Simulation summary

## orthorhombic K2CaBr4 [#55]
DFT (r2SCAN) results
total magnetic moment per atom: 0.0 μ_B/atom

## orthorhombic Y2AuS [#63]
DFT-PBEsol results
formation enthalpy: -1.5 eV/atom

## cubic Li6ZnCl8 [#225]
the RPA on the volume (on r2SCAN's orbitals) results
equilibrium volume V0 within the random phase approximation (RPA): 17.42 Å^3/atom

## orthorhombic MnGaB [#63]
DFT (r2SCAN) results
largest site-resolved magnetic moment: 2.81 μ_B
magnetization: 0.00 T
absolute value of the spin polarization at EF: 0.00 %
energy gain of the FM state over the most stable alternative spin configuration: -118 meV per magnetic atom